Computed values

amorphous HfO2 on an amorphous InGaZn4O7 substrate, mean line of the regular In atoms inside the amorphous InGaZn4O7 in a stack / r²SCAN ΔSCF on HSE06 geometries (remark: one small model of the interface) / difference of the In 3d binding energy from that of gaseous InCl3 (the solid's counted from the valence band maximum of amorphous InGaZn4O7, and the gas's from the vacuum level): -10.29 eV
In0.5Al0.5As/In0.5Ga0.5As(001) with the In0.5Al0.5As coherently strained to the substrate, mean line of the regular In atoms inside the In0.5Ga0.5As in a stack / r²SCAN ΔSCF on HSE06 geometries (remark: one small model of the interface; the alloy is an ordered stand-in) / difference of the In 3d binding energy from that of gaseous InCl3 (the solid's counted from the valence band maximum of In0.5Ga0.5As, and the gas's from the vacuum level): -9.28 eV
amorphous Al2O3 on an amorphous InGaZnO4 substrate, mean line of the regular In atoms inside the amorphous InGaZnO4 in a stack / HSE06 ΔSCF (remark: one small model of the interface) / difference of the In 3d binding energy from that of gaseous InCl3 (the solid's counted from the valence band maximum of amorphous InGaZnO4, and the gas's from the vacuum level): -11.09 eV
amorphous HfO2 on an amorphous In2O3 substrate, mean line of the regular In atoms inside the amorphous In2O3 in a stack / r²SCAN ΔSCF on HSE06 geometries (remark: one small model of the interface) / difference of the In 3d binding energy from that of gaseous InCl3 (the solid's counted from the valence band maximum of amorphous In2O3, and the gas's from the vacuum level): -10.57 eV